According to r²SCAN, the (101) surface of Pd₂SrP₂ (#139) (P termination above Pd) has a directionally averaged tensile surface stress of 0.0 N/m.

At the r²SCAN level, the (101̄0) surface of InPdDy (#189) (half a plane of InPdDy termination above In) shows a directionally averaged tensile surface stress of 0.9 N/m.

At the r²SCAN level, the (001) surface of B19′ CuZr martensite (Zr termination above Cu) shows a directionally averaged tensile surface stress of 1.3 N/m.

According to r²SCAN, the (001) surface of ThGeSe (#139) (Se termination above Th) has a directionally averaged tensile surface stress of 2.3 N/m.

According to r²SCAN, the (101) surface of ThCr2Si2-type Co₂LaP₂ (P termination above Co) has a directionally averaged tensile surface stress of 1.0 N/m.

At the r²SCAN+rVV10 level, the (1-10) surface of Nd2(C2O4)3·6H2O (P-1) (ending in H over half a plane of O2H2, H, H, half a plane of O, H, half a plane of O, NdOH (out of NdO2H2), O and CO2) (remark: 4f levels left out) shows a directionally averaged tensile surface stress of 0.0 N/m.

According to r²SCAN, the (101) surface of CuPS₃ (#136) (S termination above Cu) has a directionally averaged tensile surface stress of -0.1 N/m.

According to r²SCAN, the (111) surface of TlLa₃C (#221) (half a plane of C termination above La₃Tl) has a directionally averaged tensile surface stress of 0.9 N/m.